First-principles data

Within r²SCAN+rVV10, C10H18O4 [P21/c, No. 14] is found to have a theoretical band gap of 5.67 eV. AgTl3Na2Cl6 [C2/m, No. 12] was studied in HSE06, where its theoretical band gap equals 3.50 eV. Within HSE06, BaGaAs [P3m1] is found to have a theoretical band gap of 0.47 eV. UY2Na3Se6 [C2/m, No. 12] was studied in HSE06, where its theoretical band gap equals 1.09 eV. NaScPo2 [R-3m] was studied in r²SCAN+rVV10, where its theoretical band gap equals 0.74 eV. Nb2PuO8 [C2/m, No. 12] was studied in r2SCAN, where its theoretical band gap equals 1.57 eV. Ba2HfSeS3 [Immm] was studied in HSE06, where its theoretical band gap equals 1.52 eV. Within HSE06, BaGeS2 [Pmc21, No. 26] is found to have a theoretical band gap of 1.55 eV.